Calculated properties

Task: estimate the HSE06@PBE result for nitratine (NNaO3) (ε_biax = +1.2% in the (0001) plane).
Answer: computed band gap 5.21 eV

Task: estimate the DFT-PBE result for rhombohedral LiNaNbO6Ta (space group #146) (ε_biax = +2.4% in the (0001) plane).
Answer: computed band gap 3.11 eV

Q: What does DFT-PBE give for an ultrathin sheet of PtSSe3Zr?
A: The computed band gap is 0.64 eV.

Task: estimate the GLLB-SC result for trigonal ordered ZnSe0.5Te0.5 (space group #156) (ε_biax = +2% in the (10-10) plane).
Answer: computed band gap 0.70 eV
Measurements on unstrained ZnSe0.5Te0.5 (alloy, F-43m) find a band gap of 2.12 eV.

Task: estimate the PBEsol+U result for wurtzite MgO (space group #186).
Answer: computed band gap 3.37 eV
In experiments on MgO (Fm-3m), the band gap is 7.6 eV.

Task: estimate the DFT-r2SCAN result for α-CsSnI3 (space group Pm-3m) (+2.4% uniaxial strain along [111], other dimensions held).
Answer: computed band gap 0.60 eV

Q: What does DFT (LDA) give for tetragonal BaCaO6Sn2 (space group #123) (remark: doubtful)?
A: The computed band gap is 1.65 eV.

Task: estimate the DFT-r2SCAN result for tetragonal ordered MgSe0.8Te0.2 (space group #119).
Answer: computed band gap 2.51 eV

Q: What does DFT-HSE06 give for orthorhombic CuS2Zn (space group #26)?
A: The computed band gap is 0.00 eV.

Q: What does DFT-HSE06 give for Sb2TeSe (space group P3m1)?
A: The computed band gap is 0.22 eV.

Task: estimate the DFT-PBEsol result for Ga2AlP3 (space group P3m1).
Answer: computed band gap 1.34 eV

Task: estimate the HSE06@PBE result for alpha-quartz-type AsBO4.
Answer: computed band gap 6.46 eV

Task: estimate the PBE0@PBE result for tungstenite (S2W) (space group #194).
Answer: computed band gap 2.13 eV
As measured, it has a band gap of 1.35 eV (2H, single crystal, 300 K, indirect, optical absorption).

Task: estimate the HSE06@PBE result for trigonal ordered Ga0.125Al0.875N (space group #156).
Answer: computed band gap 4.70 eV

Q: What does revTPSS give for orthorhombic FeNa2O3 (space group #36) (ε_biax = -0.5% in the (001) plane)?
A: The computed band gap is 0.49 eV.

Q: What does DFT-PBEsol give for monoclinic B4CoFe3 (space group #6) (uniaxial [001] strain of +2%)?
A: The computed band gap is 0.00 eV.